compound, symmetry, system, theory, remark, result
ordered Hf0.5Zr0.5O2, P2_1, "silver substitutional on zirconium, ordered phase of the alloy", DD-RSH-CAM, -, emission bandwidth at room temperature for electron capture by a center of charge -2 0.71 eV
zincblende ZnS, -, copper substitutional on zinc, DD-RSH-CAM, this method missed its lab check on levels, emission bandwidth at room temperature for electron capture by a center of charge 0 0.29 eV
ceria (CeO2), -, cobalt interstitial, DD-RSH-CAM, a lower state may be missing; this method missed its lab check on levels, free-to-bound emission linewidth at room temperature (hole capture in charge state +1) 0.58 eV
InAl3As4, P-43m, "interstitial N, an ordered alloy", DD-RSH-CAM, a lower state may be missing; this method missed its lab check on levels, emission bandwidth at room temperature for electron capture by a center of charge 0 0.40 eV
Al7BN8, Cm, "Re on Al's site, an ordered alloy, on the 4b site with 4 N neighbours at a mean 1.90 Å", DD-RSH-CAM, -, free-to-bound emission linewidth at room temperature (hole capture in charge state +1) 0.72 eV
cubic ordered ZnSe0.25S0.75, P-43m, "iron substitutional on zinc, ordered phase of the alloy", HSE06, this method missed its lab check on levels, emission bandwidth at room temperature for electron capture by a center of charge +1 0.33 eV